DFT results

1. TiCo2Al in Fm-3m, #225, in the TiPt2Al lattice: PBEsol magnetic moment per atom 0.3 Bohr magnetons per atom; vs experimental value: unstrained TiCo2Al (L2_1, Fm-3m): saturation moment per atom 0.175 μB